We ran DFT (r2SCAN) on NaNiMnTe$_3$ [P2$_1$/m] and found that its DOS(E$_F$) is 0.42 per eV per atom. We ran DFT (r2SCAN) on Hf$_7$As$_4$ [C2/m] and found that its DOS(E$_F$) is 0.44 per eV per atom.